First-principles data

The (1 0 0) surface of Co2CSe [Pmn2_1] (8.3 Å film) was studied in DFT-PBE, where its density of states within about 0.2 eV of the Fermi energy equals 0.523 states/eV per atom.

A two-dimensional crystal of Td-tungsten ditelluride (1 layer) was studied in DFT (LDA), where its density of states within about 0.2 eV of the Fermi energy equals 0.178 states/eV per atom.

CoAg [P-6m2] was studied in DFT-PBE, where its density of states within about 0.2 eV of the Fermi energy equals 1.104 states/eV per atom, its Fermi velocity averaged over the Fermi surface equals 3.134 10⁵ m/s, its spin polarization near the Fermi level equals -73.15 % and its largest local magnetic moment (spin contribution) equals 1.780 μB.

Within WC, the (0001) surface of α-hafnium (22.7 Å film) is found to have a density of states within about 0.2 eV of the Fermi energy of 1.017 states/eV per atom.

The (11-20) surface of 1H-CaAlSi [P-6m2] (10.5 Å film) was studied in DFT-PBE, where its density of states within about 0.2 eV of the Fermi energy equals 0.458 states/eV per atom.

Within DFT (LDA), the (1 0 0) surface of CaCo2P2 [I4/mmm] (3.8 Å film) is found to have a density of states within about 0.2 eV of the Fermi energy of 0.892 states/eV per atom and a largest local magnetic moment (spin contribution) of 0.000 μB.

Within rVV10, the (1 1 0) surface of Hf2RuNi [Fm-3m] (11.4 Å film) (remark: doubtful) is found to have a density of states within about 0.2 eV of the Fermi energy of 0.747 states/eV per atom.

Within DFT-PBE, the (1 1 0) surface of CoCu2Ti [P4mm] (6.4 Å film) (remark: doubtful) is found to have a density of states within about 0.2 eV of the Fermi energy of 0.479 states/eV per atom.

Within DFT-PBEsol, the (0001) surface of Mg3Au [P6_3/mmc] (12.7 Å film) (remark: doubtful) is found to have a density of states within about 0.2 eV of the Fermi energy of 0.316 states/eV per atom.

Nb2CN [P3m1] was studied in DFT-PBEsol, where its density of states within about 0.2 eV of the Fermi energy equals 0.684 states/eV per atom.

Within DFT-PBE, CaPd2P2 [I4/mmm] is found to have a density of states within about 0.2 eV of the Fermi energy of 0.351 states/eV per atom.

A (001) film of CuZr2 (about 11 Å thick, with Al for the outermost Zr) was studied in DFT-r2SCAN, where its density of states within about 0.2 eV of the Fermi energy equals 0.434 states/eV per atom.